Simulation summary

Within r2SCAN shifted to the HSE06 gap, V₂HfO₇ in Pa-3 is found to have a static index of refraction (electronic only) of 1.94, an optical permittivity ε_opt of 3.77, an index of refraction at 589 nm of 2.01, a reciprocal dispersive power of 18, an E_onset (direct absorption, α = 1/μm) of 4.24 eV and a computed E_onset − Eg of 0.10 eV.
Within r2SCAN+rVV10 shifted to the HSE06 gap, KNpGeBr6 in P-31c is found to have a static index of refraction (electronic only) of 1.86, an optical permittivity ε_opt of 3.45, an index of refraction at 589 nm of 1.90, a Δn(λ → ∞) of 0.018, a double refraction for 589 nm light of 0.020 and a reciprocal dispersive power of 28.
AuPuO5 in P-1 was studied in r2SCAN shifted to the HSE06 gap, where its static index of refraction (electronic only) equals 2.85, its optical permittivity ε_opt equals 8.12, its index of refraction at 589 nm equals 3.64, its Δn(λ → ∞) equals 0.534, its double refraction for 589 nm light equals 0.621 and its E_onset (direct absorption, α = 1/μm) equals 2.07 eV.
Ba2GeTe2S2 in P21/m was studied in r2SCAN+rVV10 shifted to the HSE06 gap, where its static index of refraction (electronic only) equals 2.49, its optical permittivity ε_opt equals 6.20, its index of refraction at 589 nm equals 2.75, its Δn(λ → ∞) equals 0.256, its double refraction for 589 nm light equals 0.481 and its E_onset (direct absorption, α = 1/μm) equals 2.33 eV.
Pb₂AgNaCl₆ in R3 was studied in r2SCAN shifted to the HSE06 gap + spin-orbit coupling, where its static index of refraction (electronic only) equals 1.96, its optical permittivity ε_opt equals 3.84, its index of refraction at 589 nm equals 2.03, its Δn(λ → ∞) equals 0.043, its double refraction for 589 nm light equals 0.050 and its reciprocal dispersive power equals 19.
Within r2SCAN+rVV10 shifted to the HSE06 gap, ThRb₂I₅Br in I4mm is found to have a static index of refraction (electronic only) of 1.95, an optical permittivity ε_opt of 3.81, an index of refraction at 589 nm of 2.03, a Δn(λ → ∞) of 0.019, a double refraction for 589 nm light of 0.024 and a reciprocal dispersive power of 16.
C₁₄H₁₄MoO₆ in P-1 was studied in r2SCAN+rVV10 shifted to the HSE06 gap, where its static index of refraction (electronic only) equals 1.83, its optical permittivity ε_opt equals 3.34, its index of refraction at 589 nm equals 1.88, its Δn(λ → ∞) equals 0.127, its double refraction for 589 nm light equals 0.136 and its reciprocal dispersive power equals 21.
Within r2SCAN shifted to the HSE06 gap, TlH₂PO₃ in Pna2₁ is found to have a static index of refraction (electronic only) of 1.75, an optical permittivity ε_opt of 3.07, an index of refraction at 589 nm of 1.79, a Δn(λ → ∞) of 0.018, a double refraction for 589 nm light of 0.020 and a reciprocal dispersive power of 33.
Within r2SCAN shifted to the HSE06 gap + spin-orbit coupling, AuRb₅PoO₂ in P4/mmm is found to have a static index of refraction (electronic only) of 1.89, an optical permittivity ε_opt of 3.58, an index of refraction at 589 nm of 2.02, a Δn(λ → ∞) of 0.122, a double refraction for 589 nm light of 0.178 and an E_onset (direct absorption, α = 1/μm) of 2.59 eV.
KLi2LaCl6 in R3 was studied in r2SCAN+rVV10 shifted to the HSE06 gap, where its static index of refraction (electronic only) equals 1.70, its optical permittivity ε_opt equals 2.88, its index of refraction at 589 nm equals 1.72, its Δn(λ → ∞) equals 0.015, its double refraction for 589 nm light equals 0.015 and its reciprocal dispersive power equals 49.
Within r2SCAN+rVV10 shifted to the HSE06 gap, BiKRb₂ in P6₃/mmc is found to have a static index of refraction (electronic only) of 2.79, an optical permittivity ε_opt of 7.77, an index of refraction at 589 nm of 2.49, a Δn(λ → ∞) of 0.188, a double refraction for 589 nm light of 0.142 and an E_onset (direct absorption, α = 1/μm) of 0.63 eV.
CuKBr₂ in Cmcm was studied in r2SCAN+rVV10 shifted to the HSE06 gap, where its static index of refraction (electronic only) equals 1.86, its optical permittivity ε_opt equals 3.45, its index of refraction at 589 nm equals 1.91, its Δn(λ → ∞) equals 0.026, its double refraction for 589 nm light equals 0.030 and its reciprocal dispersive power equals 20.
Within r2SCAN+rVV10 shifted to the HSE06 gap, AgTl₂Rb₃Cl₆ in C2/m is found to have a static index of refraction (electronic only) of 1.79, an optical permittivity ε_opt of 3.21, an index of refraction at 589 nm of 1.83, a Δn(λ → ∞) of 0.026, a double refraction for 589 nm light of 0.029 and a reciprocal dispersive power of 28.
Within r2SCAN+U shifted to the HSE06 gap, ordered MnHf₀.₅Ti₀.₅O₃ in R3 is found to have a static index of refraction (electronic only) of 2.15, an optical permittivity ε_opt of 4.63, an index of refraction at 589 nm of 2.23, a Δn(λ → ∞) of 0.062, a double refraction for 589 nm light of 0.069 and a reciprocal dispersive power of 19.
Within r2SCAN shifted to the HSE06 gap, K2Lu(CO3)(PO4) in P21/m is found to have a static index of refraction (electronic only) of 1.54, an optical permittivity ε_opt of 2.38, an index of refraction at 589 nm of 1.55, a Δn(λ → ∞) of 0.065, a double refraction for 589 nm light of 0.068 and a reciprocal dispersive power of 68.
Within r2SCAN+rVV10 shifted to the HSE06 gap, RbGeBrF₂ in P2₁/m is found to have a static index of refraction (electronic only) of 1.73, an optical permittivity ε_opt of 2.98, an index of refraction at 589 nm of 1.77, a Δn(λ → ∞) of 0.306, a double refraction for 589 nm light of 0.369 and a reciprocal dispersive power of 21.
Within r2SCAN shifted to the HSE06 gap + spin-orbit coupling, BiCaS₂Cl in C2/m is found to have a static index of refraction (electronic only) of 2.48, an optical permittivity ε_opt of 6.17, an index of refraction at 589 nm of 2.73, a Δn(λ → ∞) of 0.356, a double refraction for 589 nm light of 0.556 and an E_onset (direct absorption, α = 1/μm) of 2.62 eV.
Within r2SCAN+rVV10 shifted to the HSE06 gap, Sn2Se3S in R-3m is found to have a static index of refraction (electronic only) of 2.85, an optical permittivity ε_opt of 8.10, an index of refraction at 589 nm of 3.16, a Δn(λ → ∞) of 0.176, a double refraction for 589 nm light of 0.195 and an E_onset (direct absorption, α = 1/μm) of 1.86 eV.
Within r2SCAN shifted to the HSE06 gap, CsKPdH4 in I-4m2 is found to have a static index of refraction (electronic only) of 1.72, an optical permittivity ε_opt of 2.95, an index of refraction at 589 nm of 1.77, a Δn(λ → ∞) of 0.037, a double refraction for 589 nm light of 0.026 and a reciprocal dispersive power of 17.
C₁₆H₁₈OS in P-1 was studied in r2SCAN+rVV10 shifted to the HSE06 gap, where its static index of refraction (electronic only) equals 1.75, its optical permittivity ε_opt equals 3.06, its index of refraction at 589 nm equals 1.78, its Δn(λ → ∞) equals 0.168, its double refraction for 589 nm light equals 0.185 and its reciprocal dispersive power equals 30.
NH4Ge3O4(BO4) in P-1 was studied in r2SCAN shifted to the HSE06 gap, where its static index of refraction (electronic only) equals 1.64, its optical permittivity ε_opt equals 2.68, its index of refraction at 589 nm equals 1.65, its Δn(λ → ∞) equals 0.017, its double refraction for 589 nm light equals 0.018 and its reciprocal dispersive power equals 58.
Al₂Se₃O₉ in P6₃/m was studied in r2SCAN shifted to the HSE06 gap, where its static index of refraction (electronic only) equals 1.79, its optical permittivity ε_opt equals 3.20, its index of refraction at 589 nm equals 1.81, its Δn(λ → ∞) equals 0.094, its double refraction for 589 nm light equals 0.097 and its reciprocal dispersive power equals 44.
Within r2SCAN shifted to the HSE06 gap + spin-orbit coupling, PbCs₂Br₃F in Immm is found to have a static index of refraction (electronic only) of 1.86, an optical permittivity ε_opt of 3.47, an index of refraction at 589 nm of 1.98, a Δn(λ → ∞) of 0.260, a double refraction for 589 nm light of 0.420 and an E_onset (direct absorption, α = 1/μm) of 2.51 eV.
Within r2SCAN shifted to the HSE06 gap, Cu₂GdPrO₂S₂ in P4mm is found to have a static index of refraction (electronic only) of 2.51, an optical permittivity ε_opt of 6.28, an index of refraction at 589 nm of 2.65, a Δn(λ → ∞) of 0.109, a double refraction for 589 nm light of 0.146 and a reciprocal dispersive power of 12.